{"formula": "θ-TaN(0001) capped by a complete NH layer in place of the next N plane", "case": "reaction N-H* + SiMe3(NMe2) → N-SiMe3* + HNMe2 (first ligand exchange), 0.89 nm² simulation cell", "xc": "r²SCAN+rVV10", "remark": "its electronic state is in doubt", "Si-N bond length of the newly formed bond in the product [Å]": 1.73}
{"formula": "amorphous Si2N2O with 1.7 NH2, 3.4 OH and 3.4 NH per nm²", "case": "reaction NH2* + N2H4 → NHNH2* + NH3 (surface group's replacement), 1.18 nm² cell", "xc": "r²SCAN+rVV10", "remark": "its edge-sharing tetrahedra may be unusually reactive; one patch of a glass that a learned potential made", "length of the newly formed Si–N bond in the product [Å]": 1.72}